Compound	Symmetry	Functional	Formation energy [eV atom⁻¹]	experimental value
tetragonal Al2SiO5	I4_1/amd	r2SCAN meta-GGA	-3.20	Al2SiO5 (sillimanite, Pnma): formation enthalpy = -2586.1 kJ/mol, or -3.3504 eV/atom (298 K, assessed for consistency with phase equilibria)